Calculated properties

Task: estimate the r²SCAN result for Au on Cu's site in amorphous Cu50Ta50 (mean over sites) (remark: a learned potential made the glass).
Answer: Bader charge of Au -1.24 e, Bader volume of Au 19.3 Å³, magnetic moment of Au 0.0 μB and distance from Au to its nearest atom 2.54 Å